With rev-vdW-DF2, we obtain for the band of the bend of OH bonded to Si (the 2nd highest in wavenumber of 3 such; one mode per cell) at the reacting site before the step O-H* + SiH3(NiPr2) → O-SiH3* + HNiPr2 on amorphous SiO2 with 4.1 OH per nm² (1.5 nm² cell) (remark: such values missed their lab check in r2SCAN+rVV10; one small patch, and a learned potential made the glass) a wave number (harmonic) of 913 1/cm.
With r2SCAN+rVV10, we obtain for the band of the rock of SiH2 bonded to two Si (one mode per cell) at the reacting site before the step Cl* + H* → HCl(g) (with one atom from each of two neighbouring top atoms that aren't dimerised (SiH-Cl and SiH-H); each site atom also has an outer H) on otherwise H-terminated Si(001)-2×1 (2.4 nm² cell) (remark: less sure, as it couples to atoms that were held) a wave number (harmonic) of 383 1/cm and a harmonic freq. (deuterated, H → D) of 300 1/cm.